Simulation summary

crystal & space group & theory & remark & formation energy [eV per atom] \\
\hline
ordered MoSSe$_{0.75}$Te$_{0.25}$ & P3m1, trigonal & DFT-LDA & doubtful: it includes the strain energy of another functional's geometry & -0.82 \\
GeWO$_{5}$ & I4mm, tetragonal & r2SCAN meta-GGA & - & -1.85 \\